DD-RSH-CAM predicts that Pt_Zn in ordered Mg0.5Zn0.5O in Pmc2_1, #26 (chemically ordered alloy) has a q_max (stable charge states) of 3 e and a lowest stable net charge of -2 e.
HSE06 gives Bi_Zn in sphalerite (ZnS) (remark: a charge may not be stable; a further charge may be stable) a q_max (stable charge states) of 1 e.
DD-RSH-CAM gives Y_Zn in ordered ZnSe0.25S0.75 in P-43m, #215 (chemically ordered alloy) (remark: this method missed its lab check) a q_max (stable charge states) of 1 e and a lowest stable net charge of -1 e.
HSE06 gives Mo_Sb in stibnite Sb2S3 in Pnma, #62 (substitutional on Wyckoff letter c (multiplicity 4), sulfur coordination number 5, mean neighbour distance 2.70 Å) (remark: a further charge may be stable) a q_max (stable charge states) of 3 e.
r2SCAN with HSE06 band edges gives Ni_Zn in inverse spinel Zn2SnO4 in P4_122, #91 (site 4a, first coordination shell 6 × O, average site–O distance 2.13 Å) (remark: a further charge may be stable; this method missed its lab check) a q_max (stable charge states) of 2 e and a lowest stable net charge of 0.00 e.
HSE06 gives Pt_i in ordered Ga0.25Al0.75P in P-43m, #215 (chemically ordered alloy) (remark: a lower state may be missing; a charge may not be stable; this method missed its lab check) a q_max (stable charge states) of 2 e.
r2SCAN with HSE06 band edges gives Ti_Al in ordered Ga0.75Al0.25P in P-43m, #215 (chemically ordered alloy) (remark: this method missed its lab check) a q_max (stable charge states) of 1 e and a lowest stable net charge of -1 e.
HSE06 gives Mn_i in cubic BAs in F-43m, #216 (remark: a lower state may be missing; a charge may not be stable; this method missed its lab check) a q_max (stable charge states) of 2 e and a lowest stable net charge of -1 e.
r2SCAN with HSE06 band edges gives Be_La in hexagonal La2O3 in P-3m1, #164 (remark: a further charge may be stable; this method missed its lab check) a q_max (stable charge states) of 2 e and a lowest stable net charge of -1 e.
HSE06 gives Ti_Al in ordered In0.25Al0.75P in P-43m, #215 (chemically ordered alloy) (remark: this method missed its lab check) a q_max (stable charge states) of 1 e and a lowest stable net charge of -1 e.
DD-RSH-CAM gives Ge on Al's site in Ga7AlAs8 in F-43m (an ordered alloy) (remark: this method missed its lab check) a q_max (stable charge states) of 1 e and a lowest stable net charge of 0.00 e.
r2SCAN+rVV10 with HSE06 band edges gives Gd on Ge's site in Ge4Se3S in P-1 (an ordered alloy, on the 2i site with 1 S + 2 Se neighbours at a mean 2.53 Å) (remark: a further charge may be stable; this method missed its lab check) a q_max (stable charge states) of 1 e and a lowest stable net charge of 0.00 e.
r2SCAN with HSE06 band edges gives Be_Ge in alpha-quartz GeO2 in P3_121, #152 (remark: a further charge may be stable) a q_max (stable charge states) of 3 e and a lowest stable net charge of -2 e.
r2SCAN with HSE06 band edges gives Ir_Ti in tetragonal BaTiO3 in P4mm, #99 (remark: the perfect host is probably unstable at 0 K; a further charge may be stable) a q_max (stable charge states) of 3 e and a lowest stable net charge of -1 e.
DD-RSH-CAM gives interstitial Ru in WO3 in P21/c (remark: a lower state may be missing; a further charge may be stable; this method missed its lab check) a q_max (stable charge states) of 6 e and a lowest stable net charge of 0.00 e.
DD-RSH-CAM predicts that Pb_Ge in cristobalite-like GeSe2 in I-42d, #122 (remark: a charge may not be stable; a further charge may be stable) has a q_max (stable charge states) of 2 e.
DD-RSH-CAM predicts that interstitial Ar in In4AsP3 in P-43m (an ordered alloy) (remark: the carriers may be the host's own; a lower state may be missing; this method missed its lab check) has a q_max (stable charge states) of 2 e and a lowest stable net charge of 0.00 e.
r2SCAN with HSE06 band edges predicts that Ti_Mg in ordered Mg0.25Zn0.75Se in P-43m, #215 (chemically ordered alloy) (remark: a further charge may be stable; this method missed its lab check) has a q_max (stable charge states) of 2 e and a lowest stable net charge of 0.00 e.
r2SCAN with HSE06 band edges gives Ba on Al's site in MgAl2O4 spinel in Fd-3m (remark: a further charge may be stable; this method missed its lab check) a q_max (stable charge states) of 0.00 e and a lowest stable net charge of -1 e.
HSE06 gives Fe on Zn's site in MgZnSe2 in P-4m2 (an ordered alloy) (remark: this method missed its lab check) a q_max (stable charge states) of 1 e and a lowest stable net charge of 0.00 e.
DD-RSH-CAM predicts that Ce_Li in LiNbO3-type LiTaO3 (remark: a further charge may be stable; not checked against measurements) has a q_max (stable charge states) of 3 e and a lowest stable net charge of 0.00 e.
r2SCAN with HSE06 band edges predicts that Li_i in ordered Hf0.5Zr0.5O2 in Cmmm, #65 (remark: the carriers may be the host's own; a lower state may be missing; a further charge may be stable) has a q_max (stable charge states) of 1 e and a lowest stable net charge of 0.00 e.
r2SCAN with HSE06 band edges gives Cl_i in ordered AlSb0.125As0.875 in F-43m, #216 (chemically ordered alloy) (remark: a lower state may be missing) a q_max (stable charge states) of 1 e and a lowest stable net charge of -1 e.
r2SCAN with HSE06 band edges predicts that Sn_Nb in rhombohedral LiNbO3 in R3c, #161 (remark: a further charge may be stable; this method missed its lab check) has a q_max (stable charge states) of 2 e.
r2SCAN+rVV10 with HSE06 band edges gives Bi_In in ordered In0.75Al0.25As in P-43m, #215 (chemically ordered alloy) (remark: a charge may not be stable) a q_max (stable charge states) of 2 e.
DD-RSH-CAM gives Hf_Cd in ordered Mg0.75Cd0.25Te in P-43m, #215 (chemically ordered alloy) a q_max (stable charge states) of 2 e and a lowest stable net charge of 0.00 e.
r2SCAN with HSE06 band edges predicts that Ta_Zn in ordered Mg0.125Zn0.875Se in F-43m, #216 (ordered alloy, Wyckoff position 4b, coordinated by 4 Se at an average distance of 2.47 Å) (remark: a further charge may be stable) has a q_max (stable charge states) of 3 e and a lowest stable net charge of 0.00 e.
r2SCAN+rVV10 with HSE06 band edges predicts that B on Te's site in rhombohedral Bi2Te3 in R-3m (on the 6c site with 3 Bi + 2 Te neighbours at a mean 3.36 Å) (remark: a further charge may be stable; this method missed its lab check) has a q_max (stable charge states) of 5 e.
HSE06 predicts that S_O in corundum-type Ga2O3 (remark: a further charge may be stable) has a q_max (stable charge states) of 6 e and a lowest stable net charge of 0.00 e.
HSE06 predicts that Ag_Al in YAl3N4 in Cm, #8 (alloy with ordered site occupancy, 2a crystallographic site with 4 adjacent nitrogen atoms, 1.96 Å away on average) (remark: the carriers may be the host's own; a charge may not be stable) has a q_max (stable charge states) of 4 e.